Task: estimate the r2SCAN+rVV10//rev-vdW-DF2 result for the reaction Ru(acac)* + O* → Ru* + CH3C(O)2CHC(CH3)O* on Ru(0001) (acac: acetylacetonate) (remark: the same calculation in rev-vdW-DF2 missed its lab check; the saddle is only one stage's, and another may be higher; DFT didn't follow the whole path).
Answer: activation barrier from the separately adsorbed reactants 1.74 eV

Task: estimate the RPBE//rev-vdW-DF2 result for the step MoO2Br2* + Zn* → MoO2Br* + ZnBr* on Mo(110) with a preadsorbed Zn coverage of 14.3 nm⁻² (1.12 nm² cell) (remark: the barrier may be too low, as DFT didn't follow the whole path; DFT didn't follow the whole path).
Answer: activation barrier from the separately adsorbed reactants 0.07 eV

Q: What does RPBE//rev-vdW-DF2 give for the surface step CH3CHC(O)CCHCHC* + O* → CH3CC(O)CCHCHC* + OH* on the (111) face of iridium?
A: The activation barrier from the separately adsorbed reactants is 1.17 eV.

Task: estimate the RPBE//rev-vdW-DF2 result for the reaction CH3C(O)NCH2* + O* → CH3C(O)NCH* + OH* on Rh(111).
Answer: activation barrier from the separately adsorbed reactants 1.49 eV